First-principles data

Zr2MoB6 in P6/mmm, no. 191, neutral B self-interstitial, 27-atom host supercell by DFT (PBEsol) -> DOS near EF (about ±0.4 eV) 0.315 states/eV per atom
FePt5 in P4/mmm, (110) surface, 7.7 Å film by DFT (PBEsol) -> spin polarization ratio near the Fermi energy -6.62 %, max. atomic spin moment ms 3.201 μB
V5Se2S2 (001) in C2/m, no. 12, 12.9 Å thin film by r2SCAN+D3(BJ) -> DOS near EF (about ±0.2 eV) 0.809 states/eV per atom
NbAlC (110) in P4/nmm, no. 129, 11.1 Å thin film by HSE06 hybrid DFT -> calculated VBM–CBM gap 0.00 eV
Zr10NiSnSb4 in C2, no. 5, neutral Zr vacancy (15-fold site), 32-atom host supercell by HISS -> DOS near EF (about ±0.4 eV) 0.610 states/eV per atom
BaSrTaNbO6 in F-43m, no. 216 by DFT-LDA -> enthalpy of formation -3.27 eV per atom
Ca2VMnO7 in Cm, no. 8 by optB88-vdW -> max. atomic spin moment ms 1.516 μB
Nb3Mn8Si in P3m1, no. 156, neutral Nb vacancy (next to 12 Mn and 4 Nb), relative to the pure elements, supercell of 36 atoms by MACE-MPA-0 (machine-learned potential) -> energy of formation 3.52 eV
molybdenum diphosphide in Cmc21, no. 36 by AM05 -> DOS near EF (about ±0.4 eV) 0.182 states/eV per atom
B1 magnesium selenide by vdW-DF-cx -> hole eff. mass (directional harmonic avg.) 0.358 m0, Hill-averaged shear modulus GH 44.41 GPa, VRH Young's modulus 107.3 GPa, C11 124.5 GPa, C12 29.64 GPa, C44 42.43 GPa
LaRh6Se8 in R-3, no. 148 by HSE06 hybrid DFT -> DOS near EF (about ±0.4 eV) 0.318 states/eV per atom
silver aluminium diselenide (101) in P42/m, no. 84, 17.2 Å thin film by LAK (remark: doubtful: it includes the strain energy of another functional's geometry) -> surface energy 0.36 J m-2
Si2Te2I in P-1, sheet, 1 layer by DFT-LDA -> electron affinity 3.75 eV
ScNbRuRh in F-43m, no. 216, neutral Ru on the Sc site, relative to the pure elements, supercell of 32 atoms by r2SCAN+SOC -> energy of formation 1.79 eV
zinc monosulfide in P3m1, no. 156, W dopant on a Zn site (site 3 of 8), substitution level 1/24 by PBE0 -> calculated largest eigenvalue gap in the neighborhood of the Fermi level 1.972 eV, calculated energy of the lowest unoccupied state relative to the highest occupied state 1.515 eV; vs measured: undoped ZnS (phase not stated): band gap 3.54 eV (300 K, direct)
YMoN3 in P21/m, (010) surface, 5.4 Å film by r2SCAN meta-GGA -> calculated Eg^dir 1.303 eV
La2Ir2Cu (100) in Immm, no. 71, 6.4 Å thin film by r2SCAN meta-GGA -> mean nearest-neighbor separation 2.647 angstrom, film thickness t from the outermost nuclear positions 4.738 angstrom, minimum atomic pair distance r_min 2.465 angstrom
MnAgIn2Se2S2 in Fmm2 by DFT (PBEsol) -> calculated VBM–CBM gap 0.00 eV
YBO2Se in Cmc21 by revTPSS (remark: doubtful: it includes the strain energy of another functional's geometry) -> enthalpy of formation -2.50 eV per atom
InAu2Sb (110) in P4/mmm, no. 123, 5.6 Å thin film by r2SCAN meta-GGA -> surface energy 0.47 J m-2
Sr2Cu (101) in I4/mmm, no. 139, 11.0 Å thin film by r2SCAN meta-GGA -> calculated VBM–CBM gap 0.00 eV
Cs2LuAgF6 (110) in Fm-3m, no. 225, 9.7 Å thin film by DFT (PBEsol) -> calculated Eg^dir 2.469 eV
LaAuZn2Ge in I4mm, (100) surface, 8.5 Å film by HSE06 hybrid DFT -> DOS near EF (about ±0.2 eV) 0.361 states/eV per atom
MgCdSTe in R3m, (11-20) surface, 10.8 Å film by AM05 -> calculated VBM–CBM gap 1.62 eV
Ag4BiSb in F-43m, no. 216, Sn dopant on a Bi site, substitution level 1/4 by mBEEF (remark: doubtful) -> DOS near EF (about ±0.4 eV) 0.372 states/eV per atom
Mg2Cu3Ge in P63/mmc, Ni substituting for Cu, 1 in 18 by r2SCAN meta-GGA -> DOS near EF (about ±0.4 eV) 0.220 states/eV per atom
Cd4SnGeO8 in C2/m, neutral O vacancy (next to 1 Ge), 28-atom cell by HSE06 hybrid DFT -> largest displacement of a host atom 0.386 angstrom
In2AlAs2Sb (100) in I-4m2, no. 119, 10.8 Å thin film by r2SCAN meta-GGA -> electron affinity 4.07 eV
Sc2Al4As5Se in C2, no. 5 by r2SCAN meta-GGA -> enthalpy of formation -0.73 eV per atom
GaAl3As2Sb2 in R3m, no. 160, Ge dopant on an As site (next to 4 Al), substitution level 1/8 by r2SCAN meta-GGA -> lattice constant a 4.179 angstrom, unit-cell edge length c 41.45 angstrom, mean dopant-site bond length (CN = 4) 2.459 angstrom, relative variation of the volume per atom -0.025 %
Mn2ZnGa (110) in Fm-3m, no. 225, 4.1 Å thin film by HSE06 hybrid DFT -> calculated VBM–CBM gap 0.00 eV
Zr7CrN8 in R-3m, neutral Cr-on-Zr antisite (site 1 of 4), 48-atom cell by PBEsol+DMFT -> max. long-lived d moment (PM state) 2.518 μB, largest instantaneous d-electron local moment 2.814 μB